Calculated properties

compound & space group & functional & result \\
\hline
SrCoGa$_4$ intermetallic & Pmma & r2SCAN & bare intraband plasma frequency ħω_p 3.74 eV; minimum unscreened plasma energy over polarizations 3.20 eV; lowest volume plasmon energy E$_p$ 13.65 eV; solar-weighted absorptance of an optically thick sample 44 %; T$_{vis}$ of a 10 nm film 18 %; hyperbolic spectral bandwidth Δ(ħω) 0.00 eV \\
Ca$_2$CuGa$_6$ intermetallic & P$\bar{3}$m1 & r2SCAN & CIELAB lightness L* 85; CIE a* 1; CIELAB yellow-blue coordinate b* 3; metric chroma C*$_{ab}$ 3 \\
ZrCu intermetallic & Cm & r2SCAN & number of 4d electrons per zirconium atom in filled states 3.2; barycentre of the filled part of the Zr 4d band referenced to the Fermi energy -1.84 eV; number of 3d electrons per copper atom in filled states 9.6; barycentre of the filled part of the Cu 3d band referenced to the Fermi energy -3.61 eV \\
Y$_4$Ir$_4$Ga intermetallic & C2/m & r2SCAN & formation energy -0.90 eV per atom \\